Simulation summary

| formula | symmetry | system | functional | remark | result |
|---|---|---|---|---|---|
| reaction Ir(MeCp)(chd)(g) + 9/2 CH3OH(g) → Ir(s) + 6 C2H4(g) + 9/2 HCHO(g) | - | chd: 1,3-cyclohexadiene | ωB97M-V with measured sublimation enthalpies | this method missed its lab check | reaction enthalpy at 298 K 5.42 eV |
| O-vacancy defect in an a-In-Ti-O film composition of In:Ti = 5:1 (atomic) | - | Fermi level at the conduction band minimum (CBM), statistics over 15 possible electron trap sites | HSE06 (relaxed in HSE06) | a learned potential made the glass; not checked against measurements; single trapped electrons weren't searched, and may be lower in hybrids | sites stable in the +2 charge state, as a share of all sites 80 %; sites stable in the 0 charge state, as a share of all sites 20 % |
| the gas-phase insertion WBr5 + SiCl2 → W(SiBrCl2)Br4 | - | - | ωB97M-V//ωB97X-D3(BJ) | this method missed its lab check on transition metals' reaction enthalpies; strong spin-orbit coupling is left out; the bond is only partly broken in the product | ΔH_rxn at 298 K -157.0 kJ/mol; reaction Gibbs energy ΔrG at 100 °C and 1 bar -86.2 kJ/mol; reaction Gibbs energy ΔrG at 200 °C and 1 bar -66.5 kJ/mol; reaction Gibbs energy ΔrG at 300 °C and 1 bar -46.9 kJ/mol; reaction Gibbs energy ΔrG at 400 °C and 1 bar -27.3 kJ/mol |
| 3C-SiC (F-43m) with Pb on 1.56% of the Si sites (7.6×10²⁰ cm⁻³) | - | periodic array of neutral dopants, at the undoped r2SCAN lattice, no spin-orbit coupling | HSE06 on r²SCAN geometries | not checked against measurements | energy of the lowest VBM-derived level in the doped crystal relative to the undoped VBM -0.342 eV; Bloch spectral weight of the lowest level of the split VBM 12 %; energy of the second-lowest VBM-derived level in the doped crystal relative to the undoped VBM 0.043 eV; VBM spectral weight (second split component from the bottom) 86 % |
| Pt2Al3 | P-3m1 | free-standing 1.03 nm diameter [10-10] nanowire, 38 atoms per repeat, as Al22Pt16, 300 K, current along the wire | PBEsol on rescaled r²SCAN geometries | not checked against measurements | Sharvin conductance at a Fermi-level offset of -0.2 eV 4.16 G₀; Sharvin conductance at a Fermi-level offset of -0.1 eV 4.88 G₀; Sharvin conductance at a Fermi-level offset of +0.1 eV 4.69 G₀; Sharvin conductance at a Fermi-level offset of +0.2 eV 4.25 G₀ |
| zinc blende GaAs | - | S-Cu pair (S_As–Cu_Ga), trigonal C_3v center, charge q = -1 | PBEsol at r²SCAN's lattice | - | d(S–Cu) at the defect (64-atom host supercell, 1 k-point) 2.296 Å |
| twofold-coordinated N with a dangling bond (bonded to two Si) near the Si3N4/Si(001) interface | - | 1.6 Å into the amorphous Si3N4 from interface 1, total charge 0, reaction: N-H → bare N + H in a nearby bond | RPBE | one path at one site in one model; the bonds that change differ from those named; not checked against measurements | Ea (forward) 2.14 eV |
| initially bare TiN(100), then modified (added O: 8.4 per nm²) | - | recoil ejection of TiO from the surface, kick along the outward normal to the group TiO as a whole with ligands that it shared with its neighbours, which has 5 Ti-N and 1 O-Ti bonds to the surface and whose Ti lies 1.80 Å below the highest atom, 0.71 nm² cell at 0 K | r²SCAN+rVV10 on r²SCAN geometries | not checked against measurements | frozen-geometry removal energy E_rem of neutral TiO 10.62 eV |
| surface of amorphous Al2O3, initially clean, with HCl adsorbed at an areal density of 7.2 nm⁻² | - | removal of one surface atom as H2O(g), surface unit cell of 1.11 nm² | r²SCAN+rVV10 | not checked against measurements; a rebuilt layer, which a real surface needn't reach; an upper bound; one patch of a glass that a learned potential made | lowest-energy removal cost among the sites examined, any ligands taken off the surface 1.27 eV |
| OH/H-terminated Si(100)-(2×1) (one of each per dimer, all OH on the same side of the dimer row) | - | F atom (in a molecule with no bond to the surface; bonded to H; accepting an H bond from O, donating an H bond to O) of intact adsorbed HF, areal coverage of 0.85 per square nanometer | r²SCAN+rVV10 | the surface is metastable, as it has a lower form | r(F-H) 0.97 Å; d(H···A) of the H-bond accepted from O 1.75 Å; H···O distance of the donated hydrogen bond 1.53 Å; height above the topmost non-hydrogen atom of the adsorbate-free surface 1.4 Å |
| Co_i in amorphous GeS2 | - | q = 0, cell-to-cell mean | r²SCAN+rVV10 on r²SCAN geometries | not checked against measurements; a learned potential made the glass; charge or spin leaves the guest in some cells; an electronic state is unsure; the guest binds to a flaw of the glass in some cells | ΔE‡ for 10 Å migration from the lowest-energy site 1.76 eV |
| a-Ta2O5 surface with an areal OH density of 4.7 × 10¹⁴ cm⁻² | - | reaction O-TiCl3* + H2O → O-TiCl2(OH)* + HCl (co-reactant's ligand exchange; following O-H* + TiCl4 → O-TiCl3* + HCl; the grafted Ti is bonded to two O and one OH of the surface), 1.27 nm² surface cell | RPBE//r²SCAN+rVV10 | not checked against measurements; one patch of a glass that a learned potential made | adsorption energy E_ads of the reactant (negative = exothermic) -0.37 eV; overall reaction energy ΔE (isolated reactants → isolated products) 0.15 eV; net energy change from isolated reactants to isolated products at the most favorable site examined 0.05 eV; relative energy of the adsorbed product state before desorption (separated reactants = 0) 0.00 eV; E_des of the gas-phase product 0.16 eV |
| ScAl | Pm-3m | interstitial O next to a vacancy of Sc | DFT-r2SCAN | - | defect relaxation volume (216-site supercell) -6.8 Å^3; nearest defect atom–Al distance 1.85 Å; d(O–vac) 2.55 Å; Bader charge of the O defect atom -1.77 e |
| fluorine-modified reconstructed m-HfO2(001), with O replaced by 2 F (11.4 per 100 Å²) | - | recoil ejection of HfF from the surface, collective outward surface-normal recoil of 20.23 eV on HfF with its co-shared ligands, 2 Hf-O, 4 Hf-F and 1 F-Hf substrate bonds, Hf 1.22 Å below the highest atom, 1.06 nm² cell, 0 K, one trajectory, ejecta = kicked atoms and ligands that came along, less those that separated | r²SCAN molecular dynamics | may be off, as the trajectory didn't conserve energy well | elevation gain of the departing fragment at 349.18 fs 6.51 Å; elevation gain of the departing fragment at 391.96 fs 7.01 Å |
| gaseous ZrF3(NMe2) | - | name: (dimethylamido)trifluorozirconium | G0W0@ωB97X-D3(BJ)//ωB97X-D3(BJ) | not checked against measurements | binding energy of the occupied level numbered 13 from the HOMO, degenerate sets counted once 23.6 eV; binding energy of the occupied level numbered 14 from the HOMO, degenerate sets counted once 27.9 eV; binding energy of the occupied level numbered 15 from the HOMO, degenerate sets counted once 34.4 eV; binding energy of the occupied level numbered 16 from the HOMO, degenerate sets counted once 35.4 eV; binding energy of the occupied level numbered 17 from the HOMO, degenerate sets counted once 38.6 eV; binding energy of the occupied level numbered 18 from the HOMO, degenerate sets counted once 39.5 eV |
| amorphous Ga-Zn oxide (Ga:Zn = 5:1) | - | O atom (of those within 4 Å) whose 1s level changes most at an O vacancy holding two H (charge 0) | HSE06 on r²SCAN geometries | such values missed their lab check; a learned potential made the glass; some sites include a lasting rearrangement of the glass | average magnitude of C_Q = e²qQ/h for ¹⁷O across 8 sites 5.67 MHz; ¹⁷O C_Q magnitude (min of 8 sites) 4.11 MHz; 8-site maximum of the magnitude of C_Q = eQV_zz/h for O-17 7.35 MHz; 1σ variation over 8 sites in the unsigned ¹⁷O NMR quadrupolar coupling C_Q 0.92 MHz |
| reaction [RhCl(CO)2]2(g) → 2 Rh(s) + 2 C(s) + 2 CO2(g) + Cl2(g) | - | - | rev-vdW-DF2 | this method missed its lab check, putting depositions too far uphill | electronic energy of reaction -0.03 eV; ΔG at 200 °C with each gas at 1 bar -0.90 eV; ΔG at 300 °C with each gas at 1 bar -1.07 eV; ΔG at 400 °C with each gas at 1 bar -1.24 eV |
| NbF5* → NbF4* + F* on NbSi2(10-12), Si-terminated, 3.3 N(CH3)2 nm⁻² precoverage | - | 1.53 nm² surface supercell | r²SCAN+rVV10//rev-vdW-DF2 | the same calculation in rev-vdW-DF2 missed its lab check on clean surfaces' barriers; the surface itself rearranges; an adsorbed state may be short-lived; the search may have missed a lower arrangement of the layer; the top lies below the separated reactants or products | activation energy from the adsorbed reactant -0.02 eV |
| single Nb adatom on α-cristobalite SiO2(101) with 4.9 single silanols per nm² | - | no chemical reaction with the support | rev-vdW-DF2 | the same calculation in r2SCAN+rVV10 missed its lab check; rests on an intact structure that is metastable against reacting with the surface; the program warned about an electronic state | energy required to remove the adatom from the surface to vacuum as a free atom 1.04 eV |
| non-crystalline In–Ga–Zn oxide with [In]:[Ga]:[Zn] = 1:2:1 | - | O atom (bonded to 1 In, 1 Ga and 1 Zn at 1.84 to 2.13 Å), quenched structure 5, no defects | r²SCAN with semicore states | such values missed their lab check; a learned potential made the glass | ¹⁷O quadrupolar coupling constant C_Q 4.69 MHz |
| α-Ge | - | substitutional Pd dopant, spin magnetic moments of 1 and 0 μB in charge states -1 and -2, respectively | DFT-r2SCAN | the spin is unsure; one charge would lose its carrier to a band | offset ΔQ of the potential energy curve minima for charge states -1 and -2 1.98 amu^½ Å; maximum ionic displacement between the -1 and -2 charge states 0.07 Å |
| the gas-phase ligand exchange Pt(CH3)2(cod) + SiH2I2 → Pt(CH3)(cod)I + SiH2ICH3 | - | cod: 1,5-cyclooctadiene | ωB97M-V//ωB97X-D3(BJ) | not checked against measurements; part of the path wasn't followed, so the barrier may be higher | H(TS) − ΣH(isolated starting reactants) at 298 K for step 1 of 2 on the singlet path 86.1 kJ/mol |
| Al4Sb3As | No. 215 | Cr substitutional on Al, chemically ordered alloy | DFT-HSE06 | this method missed its lab check on levels | zero-phonon energy for electron capture at a centre of charge 0 0.72 eV; Franck–Condon relaxation energy on electron trapping by the 0 charge state 0.11 eV; mean phonon energy ħω for electron capture at q = 0 31 meV; lower bound on the electron–phonon coupling strength (Huang–Rhys S) for electron capture at defect charge 0 3.7; classical CC-diagram barrier to nonradiative electron trapping by a defect of charge 0 0.83 eV; emission peak energy for radiative electron capture in charge state 0 0.61 eV |
| clean rutile SnO2 (110) surface | - | ordered monolayer of the carboxylic acid C12H24O2 (R-COOH → RCOO* + H*, R = undecyl, H* on a surface anion), molecules packed at 4.66 per nm², 2 to a cell | rev-vdW-DF2 | sensitive to the slab's thickness; not every molecule is bonded to the surface; protons moved, so the layer isn't quite the equation's product | number of gauche dihedrals in the tail chains 0 per cell; average number of bonds formed with the substrate 1 per molecule; average length of the bonds between the molecule's oxygen and surface tin 2.17 Å |